DFT results

HSE run on Bi1 Cr2 O6 Sr1 in P1, #1 finished: theoretical band gap = 1.68 eV
r²SCAN run on Y2CuAl3 in P63/mmc finished: theoretical band gap = 0.00 eV